crystal  case  method  remark  ΔE_B(Hf 4f) relative to HfF4 vapor (solid referred to the Fermi level, vapor to the vacuum level) [eV]
non-crystalline HfO2 confined between the (001) faces of two Ti3AlC electrodes  Hf atom (bonded to 7 O at 2.02 to 2.55 Å and 1 Cl at 2.63 Å; bonded to the added Cl; 3.1 Å into the amorphous HfO2 from the electrode's outer plane) at Cl on O's site (1.9 Å into the amorphous HfO2 from the electrode's outer plane) in a stack  r²SCAN ΔSCF  atoms' shifts narrowly missed their lab check; one small model of the interface; the stack's own moments are left out; a final state screened by an electron from the metal, up to 1 eV under the poorly screened one; the oxide's binding energies are probably too high  -7.97
orthorhombic Hf0.5Zr0.5O2 between TiN(111) electrodes  Hf atom (bonded to 5 O at 2.01 to 2.20 Å and 1 Ti at 3.43 Å; 2.5 Å from the defect's centre; 2.8 Å into the orthorhombic Hf0.5Zr0.5O2 from the electrode's outer plane that the polarization points away from) at an O vacancy (1.4 Å outside the electrode's outer plane that the polarization points away from) in a stack  LAK ΔSCF on r²SCAN geometries  atoms' shifts narrowly missed their lab check; one small model of the interface; the stack's own moments are left out; a final state screened by an electron from the metal, up to 1 eV under the poorly screened one; the oxide's binding energies are probably too high  -8.87
TaN(001)/m-HfO2(001)/TaN(001) MIM structure  Hf atom (bonded to 5 O at 1.99 to 2.25 Å and 1 Cl at 2.52 Å; bonded to the added Cl; 3.5 Å into the monoclinic HfO2(001) from the electrode's outer plane) at Cl on O's site (2.2 Å into the monoclinic HfO2(001) from the electrode's outer plane) in a stack  PBEsol ΔSCF on r²SCAN geometries  atoms' shifts narrowly missed their lab check; one small model of the interface; the stack has a lower, rebuilt form; a final state screened by an electron from the metal, up to 1 eV under the poorly screened one; the oxide's binding energies are probably too high  -8.42